MgBeSi2As3P (space group P1)
functional: r2SCAN meta-GGA
average nearest-neighbor distance around P (CN = 4): 2.313 Å

monoclinic manganese ruthenium bismuth phosphide (MnRuBi₂P₂) (space group Pm, No. 6)
functional: r2SCAN meta-GGA
average nearest-neighbor distance around P (CN = 4): 2.450 Å
average nearest-neighbor distance around Bi (CN = 4): 2.800 Å

orthorhombic indium bismuth phosphide (In₄BiP₃) (space group Imma, No. 74)
functional: r2SCAN meta-GGA
average nearest-neighbor distance around P (CN = 4): 2.596 Å

Ga5AlP2As4 (space group Cm)
functional: r2SCAN meta-GGA
average nearest-neighbor distance around P (CN = 4): 2.380 Å

monoclinic Co₄AsP₃S₄ (space group Cm, No. 8)
functional: r2SCAN meta-GGA
average nearest-neighbor distance around P (CN = 4): 2.222 Å
average nearest-neighbor distance around As (CN = 4): 2.286 Å

MgBeSi2AsP3 (space group P1)
functional: r2SCAN meta-GGA
average nearest-neighbor distance around P (CN = 4): 2.308 Å

Ca4Bi2AsPO12 (space group Cm)
functional: r2SCAN meta-GGA
average nearest-neighbor distance around P (CN = 4): 1.548 Å

monoclinic In₈AsP₂Sb₅ (space group Cm, No. 8)
functional: r2SCAN meta-GGA
average nearest-neighbor distance around P (CN = 4): 2.625 Å
average nearest-neighbor distance around As (CN = 4): 2.691 Å

Ga8Al2N4As5P (space group Pm)
functional: r2SCAN meta-GGA
average nearest-neighbor distance around P (CN = 4): 2.306 Å
average nearest-neighbor distance around As (CN = 4): 2.371 Å

monoclinic Ba₂V₂Ni₂AsP₃ (space group C2, No. 5)
functional: r2SCAN meta-GGA
average nearest-neighbor distance around P (CN = 4): 2.312 Å
average nearest-neighbor distance around As (CN = 4): 2.420 Å

In6GaP3Sb4 (space group Cm)
functional: r2SCAN meta-GGA
average nearest-neighbor distance around P (CN = 4): 2.573 Å

monoclinic Be₂Si₂As₃P (space group C2, No. 5)
functional: HSE06 hybrid DFT
average nearest-neighbor distance around P (CN = 4): 2.223 Å
average nearest-neighbor distance around As (CN = 4): 2.302 Å

triclinic Sr₂Pt₈SbP₁₁ (space group P1, No. 1)
functional: r2SCAN meta-GGA
average nearest-neighbor distance around P (CN = 4): 2.374 Å

Ga3Al2N2P3 (space group Cm)
functional: r2SCAN meta-GGA
average nearest-neighbor distance around P (CN = 4): 2.325 Å

orthorhombic In₅SbP₂S₃ (space group Pmm2, No. 25)
functional: HSE06 hybrid DFT
average nearest-neighbor distance around P (CN = 4): 2.560 Å